First-principles data

reactant complex (RC) of the protolysis SiCl2(OH)2(g) + H2O(g) → SiCl(OH)3(g) + HCl(g), calculated as a singlet / ωB97X-D3(BJ) / d(H–Cl) for the bond formed by the reaction: 4.37 Å / Mayer bond order for the hydrogen–chlorine bond established in the course of the reaction: 0.00
clean RuAl(110) surface, ordered monolayer of the thiol C18H38S (R-SH → RS* + ½ H2, R = octadecyl), coverage 3.99 molecules nm⁻², 1 per surface cell / r²SCAN+rVV10 on rev-vdW-DF2 geometries (remark: not checked against measurements; r2SCAN+rVV10's magnetism here may be an artefact) / monolayer formation energy per molecule from the uncoated substrate and the vapor (negative values favorable): -3.77 eV / work function of the bare surface: 4.81 eV